Calculated properties

ωB97M-V//r²SCAN+rVV10 predicts that the reaction [C5H7O2]* + HfCl4 → Cl* + [C5H7O2]HfCl3 at a full inhibitor layer of acetylacetone (enol) (bound by Hacac + NH2* → C5H7O2* + NH3; 3.4 per nm²), less one molecule per cell, on amorphous Si3N4 with 4.3 NH2 and 4.3 NH per nm² (1.16 nm² cell) (remark: not checked against measurements; its edge-sharing tetrahedra may be unusually reactive; one patch of a glass that a learned potential made; the slab has a lower form) has a reaction energy (from the separated reactants to the adsorbed products) of -0.51 eV.
RPBE//r²SCAN+rVV10 predicts that the etch step *OH + *OH → *O + H2O(g) (H2O forming from OH and a neighbouring OH; once the site has reacted with 2 HBr) on clean monoclinic ZrO2(-111) surface (cell area 1.33 nm²) (remark: not checked against measurements; other bonds change too; the initial surface may have a lower form) has a reaction energy (to the separated products, at the best site found) of 0.80 eV.